Calculated properties

FePd3O6 (iron palladium oxide) in Cmmm, No. 65 | r2SCAN+U | maximum local spin magnetic moment μ_spin within a sphere 3.53 Bohr magnetons
ErAl2Ge2 (erbium aluminum germanide) in P-3m1, No. 164 | DFT-r2SCAN | ρλ product along the least favorable axis 94.2 ×10⁻¹⁶ Ω m²